First-principles data

* PdTl2Pb5 in I4/m: r2SCAN magnetic moment 0.0 μB per atom